- baddeleyite-type hafnia, substitutional Ag on the Hf site (Ag_Hf), μ_tot(q = 0) = 1 μB, μ_tot(q = -1) = 0 μB: r2SCAN meta-GGA (remark: one charge is never the lowest (negative U); the host also self-traps holes; such energies were too low in their lab check) vertical optical transition energy for hole ionization at q = 0 1.65 eV